Compound; Space group; Method; Electric field gradient Vzz at Bi [×10²¹ V/m²]; Asymmetry parameter η of the Bi EFG tensor; Absolute value of the nuclear quadrupole coupling constant of bismuth [MHz]; max. NQR freq. (Bi) [MHz]; Electric field gradient Vzz at Sb [×10²¹ V/m²]; Asymmetry parameter η of the Sb EFG tensor
K2BaCdBiSb; Pmc21; r2SCAN+rVV10; -50.4; 0.75; 515; 81.8; -23.8; 0.92